- Ca2LiNTe (P4/mmm), neutral lithium vacancy defect (Vac_Li), 30-atom cell: r2SCAN meta-GGA mean outward shift of the defect site's first shell of neighbours 0.272 Å, largest shift of a host atom 0.272 Å
- ordered Cd0.5Hg0.5S, thin (100)-oriented layer, about 10 Å thick ({110} on the underlying cubic axes): DFT-LDA ionization energy 5.77 eV
- AlMg3Ba2Ge4 (P-4m2): vdW-DF-C09 density of states within about 0.4 eV of the Fermi level 0.208 states/eV per atom
- Pd5ZrAs (P4/mmm): r²SCAN+D3(BJ) density of states within about 0.4 eV of the Fermi level 0.347 states/eV per atom
- B-Ta2O5 (C2/c): SevenNet-l3i5+D3(BJ) (machine-learned potential) formation energy -2.84 eV/atom; vs experiment: Ta2O5 (β, orthorhombic): formation enthalpy = -2047.3 kJ/mol
- Sn2Ti3Zr3Si (P-62m), manganese substituting for zirconium (Mn_Zr), 1 in 9: DFT (PBEsol) substitution energy 2.21 eV
- SnPb4SSe4 (C2/m), (110) surface plane, 8.1 Å film: DFT (PBEsol) ionization energy 4.64 eV
- Fe4YAs2 (P42/mnm): DFT (PBEsol) transverse speed of sound in a polycrystal 3.189 km/s, elastic Debye temperature 446.9 K